Computed values

m-HfO$_2$, Mg$_{Hf}$–Ti$_{Hf}$ pair, net spin 0 μB at charge 0 and 1 μB at charge -1, in a metastable form at charge 0; HSE06 (remark: may be a broken-symmetry spin state; one charge is never the lowest (negative U); the carrier changes its orbital on the way; the host also self-traps holes; from an extrapolated curve; such barriers missed their lab check, and real ones can be far lower); classical capture barrier from the configuration-coordinate curves (hole capture at charge -1): 0.06 eV; Marcus capture barrier (hole capture at charge -1): 0.06 eV
rutile SnO2 (P42/mnm), Ru on Sn's site, net spin 3 μB at charge +1 and 2 μB at charge 0; r2SCAN (remark: such barriers missed their lab check, and real ones can be far lower); classical capture barrier from the configuration-coordinate curves (electron capture at charge +1): 0.04 eV; Marcus capture barrier (electron capture at charge +1): 0.05 eV; classical capture barrier from the configuration-coordinate curves (hole capture at charge 0): 0.02 eV; Marcus capture barrier (hole capture at charge 0): 0.02 eV
beta-Si$_3$N$_4$, Si$_{N}$–H$_{i}$ pair, on the N site with 3 Si neighbours at a mean 1.74 Å, net spin 1 μB at charge -1 and 0 μB at charge -2, in a metastable form at charge -2; r2SCAN (remark: one charge is never the lowest (negative U); the pair isn't bound at some charges; such barriers missed their lab check, and real ones can be far lower); classical capture barrier from the configuration-coordinate curves (electron capture at charge -1): 0.01 eV; Marcus capture barrier (electron capture at charge -1): 0.01 eV; Marcus capture barrier (hole capture at charge -2): 1.80 eV
monoclinic ZrO$_2$ (P2$_1$/c), As$_{O}$ center, on the O site with 3 Zr neighbours at a mean 2.09 Å, net spin 1 μB at charge 0 and 0 μB at charge -1; DD-r2SCAN (remark: it has rearranged away from the named sites; one charge is never the lowest (negative U); such barriers missed their lab check, and real ones can be far lower); classical capture barrier from the configuration-coordinate curves (electron capture at charge 0): 0.50 eV; Marcus capture barrier (electron capture at charge 0): 0.49 eV
beta-Ga$_2$O$_3$ (C2/m), Pd$_{Ga}$ center, on the Ga site with 6 O neighbours at a mean 2.00 Å, net spin 1 μB at charge 0 and 2 μB at charge -1; HSE06 (remark: such barriers missed their lab check, and real ones can be far lower); classical capture barrier from the configuration-coordinate curves (electron capture at charge 0): 0.01 eV; Marcus capture barrier (electron capture at charge 0): 0.01 eV
alpha-Al$_2$O$_3$ (R$\bar{3}$c), Te$_{O}$ center, net spin 0 μB at charge +2 and 1 μB at charge +1; HISS (remark: such barriers missed their lab check, and real ones can be far lower); classical capture barrier from the configuration-coordinate curves (electron capture at charge +2): 1.89 eV; Marcus capture barrier (electron capture at charge +2): 1.44 eV; classical capture barrier from the configuration-coordinate curves (hole capture at charge +1): 1.08 eV; Marcus capture barrier (hole capture at charge +1): 0.66 eV
sinoite (Si$_2$N$_2$O), O$_{N}$ center, net spin 1 μB at charge 0 and 0 μB at charge -1, in a metastable form at charge -1; HISS (remark: one charge is never the lowest (negative U); such barriers missed their lab check, and real ones can be far lower); classical capture barrier from the configuration-coordinate curves (electron capture at charge 0): 0.09 eV; Marcus capture barrier (electron capture at charge 0): 0.08 eV; Marcus capture barrier (hole capture at charge -1): 2.07 eV
zinc-blende GaAs, As$_{Ga}$–Vac$_{Ga}$ pair, net spin 1 μB at charge 0 and 0 μB at charge -1; r2SCAN (remark: depends on the cell's size; from an extrapolated curve; such barriers missed their lab check, and real ones can be far lower); classical capture barrier from the configuration-coordinate curves (electron capture at charge 0): 0.76 eV; classical capture barrier from the configuration-coordinate curves (hole capture at charge -1): 0.07 eV
wurtzite AlN (P6$_3$mc), Hf$_{Al}$–Vac$_{N}$ pair, net spin 0 μB at charge +2 and 1 μB at charge +1; HSE06 (remark: the pair isn't bound at some charges; from an extrapolated curve; such barriers missed their lab check, and real ones can be far lower); classical capture barrier from the configuration-coordinate curves (electron capture at charge +2): 1.37 eV
wurtzite GaN (P63mc), In on Ga's site next to a vacancy of Ga, net spin 1 μB at charge -2 and 0 μB at charge -3; DD-r2SCAN (remark: such barriers missed their lab check, and real ones can be far lower); classical capture barrier from the configuration-coordinate curves (electron capture at charge -2): 0.09 eV; Marcus capture barrier (electron capture at charge -2): 0.12 eV; Marcus capture barrier (hole capture at charge -3): 1.55 eV
zinc-blende InP (F-43m), As on In's site, net spin 0 μB at charge +2 and 1 μB at charge +1; DD-r2SCAN (remark: from an extrapolated curve; such barriers missed their lab check, and real ones can be far lower); classical capture barrier from the configuration-coordinate curves (electron capture at charge +2): 0.40 eV
hexagonal La$_2$O$_3$, Sb$_{La}$ center, net spin 0 μB at charge +2 and 1 μB at charge +1, in a metastable form at charge +1; HSE06 (remark: one charge is never the lowest (negative U); one vibration describes it poorly; the host also self-traps holes; such barriers missed their lab check, and real ones can be far lower); classical capture barrier from the configuration-coordinate curves (hole capture at charge +1): 0.27 eV; Marcus capture barrier (hole capture at charge +1): 0.22 eV
cubic In$_2$O$_3$, Hg$_{In}$ center, on the In site with 6 O neighbours at a mean 2.19 Å, net spin 0 μB at charge +1 and 1 μB at charge 0; DD-r2SCAN (remark: a lower electronic state was found; from an extrapolated curve; such barriers missed their lab check, and real ones can be far lower); classical capture barrier from the configuration-coordinate curves (electron capture at charge +1): 0.28 eV
α-quartz SiO2 (P3221), F on O's site next to S on O's site, net spin 1 μB at charge 0 and 0 μB at charge -1, in a metastable form at charge -1; r2SCAN (remark: one charge is never the lowest (negative U); one vibration describes it poorly; such barriers missed their lab check, and real ones can be far lower); classical capture barrier from the configuration-coordinate curves (electron capture at charge 0): 0.00 eV; Marcus capture barrier (electron capture at charge 0): 0.02 eV; Marcus capture barrier (hole capture at charge -1): 0.86 eV
diamond cubic Si, B$_{Si}$–Cr$_{i}$ pair, net spin 4 μB at charge +1 and 5 μB at charge 0; DD-r2SCAN (remark: from an extrapolated curve; such barriers missed their lab check, and real ones can be far lower); classical capture barrier from the configuration-coordinate curves (hole capture at charge 0): 0.02 eV
anatase TiO2 (I41/amd), Zn on Ti's site, net spin 1 μB at charge -1 and 0 μB at charge -2; HISS (remark: one charge is never the lowest (negative U); such barriers missed their lab check, and real ones can be far lower); classical capture barrier from the configuration-coordinate curves (electron capture at charge -1): 0.21 eV; Marcus capture barrier (electron capture at charge -1): 0.19 eV